Computed values

formula	case	method	remark	result
5-layer stack of WSe2 in AbA BaB CbC BcB CbC stacking	stacking listed bottom to top, anions in uppercase	optB86b-vdW	not checked against measurements	lattice constant (fixed at the lone layer's) 3.297 Å; interlayer binding energy (per interface) 25.28 meV/Å²; electrostatic potential step (vacuum above minus below) 50.7 mV; out-of-plane 2D polarization (positive upward) 0.449 pC/m
0°-aligned WS2 bilayer undergoing interlayer slip from AbA-BcB to AbA-CaC stacking	ε_biaxial = +2%, registry given bottom first, anions in caps	LDA	not checked against measurements	lattice constant (fixed at the lone layer's with this strain) 3.193 Å; change in the electrostatic potential step (vacuum above minus below) 179.5 mV; switchable 2D polarization (half the magnitude of the change in the vertical dipole per area) 0.795 pC/m; sliding barrier 19.05 meV per unit cell; sliding barrier per area 2.157 meV/Å²; peak interlayer shear stress 601 MPa